{"compound": "TcTaSrKO6", "space_group": "Cmmm", "method": "r2SCAN meta-GGA", "cell volume per atom [Å^3/atom]": 13}
{"compound": "FeGa4", "space_group": "I-43d", "method": "r2SCAN meta-GGA", "B_0 [GPa]": 76}